Computed values

- bare C54-TiSi2(001), surface Ti atom (bonded to 8 Si, and to S of the adsorbate; level with the adsorbate-free surface's top heavy atom) beside intact adsorbed BuSH, coverage 0.64 per nm²: r²SCAN ΔSCF on r²SCAN+rVV10 geometries (remark: its lab check passed, but had no case like this; the thin slab distorts; the surface is metastable, as it has a lower form) core-level Ti 2p3/2 binding-energy shift (relative to the substrate's own line) 0.51 eV, initial-state part of the Ti 2p3/2 shift (relative to the substrate's own line) 0.84 eV, final-state (screening) part of the Ti 2p3/2 shift (relative to the substrate's own line) -0.33 eV
- (111)-oriented TiN with O on every N site of the next growth layer and H attached to one of every three such O atoms, surface Ti atom (bonded to 3 O, and to 3 O of the adsorbate; 0.9 Å above the adsorbate-free surface's top heavy atom) beside intact adsorbed O3, 1.08 nm⁻² coverage: RPBE ΔSCF on r²SCAN+rVV10 geometries (remark: its lab check passed, but had no case like this; an idealized termination; at best metastable, as a reacted form is lower; a bond of the surface opens) core-level Ti 2p3/2 binding-energy shift (relative to the substrate's own line) 1.29 eV